First-principles data

bare monoclinic WO3(001), ordered monolayer of the carboxylic acid C12H22O2 (R-COOH → RCOO* + H*, R = undec-10-enyl, H* on a surface anion), 1.84 molecules per nm², 1 per cell; BEEF-vdW on rev-vdW-DF2 geometries (remark: this kind of calculation missed its lab check; such changes were mostly too negative; protons moved, so the layer isn't quite the equation's product); change in work function on coating (the step in the vacuum level, with no band bending) -1.25 eV
monoclinic hafnia (P2<sub>1</sub>/c, no. 14), sulfur atom occupying an oxygen lattice site paired with a silicon atom occupying a hafnium lattice site (S<sub>O</sub>–Si<sub>Hf</sub>), charge -1, spin 1/2, on the O site with 4 Hf at a mean 2.20 Å, about C1 symmetry, nucleus: Hf with 6 O at 2.03 to 2.21 Å and 1 S at 2.50 Å, 4.33 Å from the atom with the most spin; DD-PBE0 on HSE06 geometries (remark: this charge is never the stable one; the isotropic part lacks core polarization); isotropic ¹⁷⁷Hf hyperfine coupling a 43.7 MHz; axial ¹⁷⁷Hf hyperfine coupling b (A∥ = a + 2b) 4.72 MHz